Calculated properties

| formula | space group | theory | result |
|---|---|---|---|
| zirconium monogermanide | #63 | r²SCAN | volume 18.8 Å³ per atom |
| MoAu8 | I4/mmm | PBEsol | bulk elastic modulus 174 GPa |